DFT results

Task: estimate the HSE06+D3(BJ) result for a W vacancy near the h-BN/monolayer WSe2 interface (3.2 Å from interface 2 on the monolayer WSe2 side, 6-fold Se-coordinated site) (remark: one site in one model; one charge is only metastable; includes a wider rearrangement of the stack; not converged with the cell's size; this method missed its lab check).
Answer: vertical charge transition level (+1 → 0, at the charge-+1 geometry) above the valence band edge of monolayer WSe2 0.09 eV, relaxation energy after the vertical transition from charge +1 to 0 0.10 eV, vertical charge transition level (0 → +1, at the charge-0 geometry) above the valence band edge of monolayer WSe2 -0.25 eV, relaxation energy after the vertical transition from charge 0 to +1 0.24 eV and configuration coordinate displacement ΔQ for the +1/0 transition 3.9 amu^½ Å